First-principles data

- MgO (Fm-3m), Hg on Mg's site, charge +1, spin 1/2, about D4h symmetry, nucleus: O with 5 Mg at 1.99 to 2.12 Å and 1 Hg at 2.29 Å, 2.29 Å from the atom with the most spin, mean of 2 alike: r2SCAN on HSE06 geometries (remark: in a test radical the isotropic part was over 25% off the all-electron value) ¹⁷O hyperfine coupling (Axx + Ayy + Azz)/3 9.87 MHz, anisotropic ¹⁷O hyperfine coupling constant b (A∥ = a + 2b) 1.77 MHz
- cubic Y2O3 (Ia-3), Ca on Y's site next to interstitial H, charge -1, spin 1/2, on the Y site with 6 O at a mean 2.28 Å, about C1 symmetry, nucleus: O with 1 H at 2.09 Å, 3 Y at 2.24 to 2.32 Å and 1 Ca at 2.38 Å, 2.09 Å from the atom with the most spin: DD-PBE0 on HSE06 geometries (remark: this charge is never the stable one) ¹⁷O hyperfine coupling (Axx + Ayy + Azz)/3 -48.9 MHz, anisotropic ¹⁷O hyperfine coupling constant b (A∥ = a + 2b) -33.2 MHz, ¹⁷O CQ -3.19 MHz, net spin within the atom's Voronoi cell 0.202 electrons